Computed values

formula; theory; remark; static relative permittivity
amorphous Sn30Ga27Zn23In20 oxide; r2SCAN; a learned potential made the glass; 13.245
glassy silicon boron oxynitride (B/(Si+B) = 0.34, N/(N+O) = 0.05); r2SCAN; a learned potential made the glass; 3.761
glassy Si0.4B0.33Al0.27O1.7; r2SCAN; a learned potential made the glass; 4.132
glassy Ta0.95Hf0.05O2.48; r2SCAN; a learned potential made the glass; 20.441
glassy Zn0.16Te0.84O1.84; r2SCAN; a learned potential made the glass; 21.440
glassy Ge0.23Si0.1S0.67; r2SCAN; a learned potential made the glass; 5.842
glassy In0.39Ga0.32Sn0.29Ox; r2SCAN; a learned potential made the glass; 15.380
glassy Y0.62Ta0.32Al0.06O1.82; r2SCAN; a learned potential made the glass; 18.189
glassy silicon boron zirconium oxynitride (B/(Si+B+Zr) = 0.24, Zr/(Si+B+Zr) = 0.06, N/(N+O) = 0.22); r2SCAN; a learned potential made the glass; 4.846
glassy Ta0.6Pb0.27Bi0.13O1.96; r2SCAN; a learned potential made the glass; 21.018
amorphous Si50Ba39La11 oxide; r2SCAN; a learned potential made the glass; 11.083
glassy silicon yttrium oxynitride (Y/(Si+Y) = 0.39, N/(N+O) = 0.29); r2SCAN; a learned potential made the glass; 11.545
glassy Sn0.34In0.31Al0.27Ga0.08O1.67; r2SCAN; a learned potential made the glass; 12.684
amorphous Al60La33Mg7 oxynitride with 21% N; r2SCAN; a learned potential made the glass; 14.732
glassy S-Ge (40 at.% Ge, balance S); r2SCAN; a learned potential made the glass; 10.092
glassy Ti0.83Pb0.17O1.83; r2SCAN; a learned potential made the glass; 29.670
amorphous Si11S50Se39; r2SCAN; a learned potential made the glass; 5.502
amorphous Al65Hf30Ta5 oxide; r2SCAN; a learned potential made the glass; 12.538
glassy Ta0.57Nb0.43O2.5; r2SCAN; a learned potential made the glass; 20.559
glassy Si0.48Al0.33B0.19O1.74; r2SCAN; a learned potential made the glass; 4.894
glassy Si0.72Ca0.22P0.06O1.81; r2SCAN; a learned potential made the glass; 5.601
amorphous Ta81Hf13Ge6 oxide; r2SCAN; a learned potential made the glass; 16.994
amorphous Zn67Ga17Hf16 oxide; r2SCAN; a learned potential made the glass; 13.181
amorphous Hf72Mg21Si7 oxide; r2SCAN; a learned potential made the glass; 17.475